crystal  symmetry  case  method  result
TaRh  Pmma  (001) surface, 14.3 Å film  vdW-DF3-opt2  electronic density of states near the Fermi level (within about 0.4 eV) 0.935 states/eV per atom
(001)-oriented MgCaF$_4$ surface  C2/c, no. 15  t$_{film}$ = 7.8 Å  r²SCAN+D4  ionization energy 7.86 eV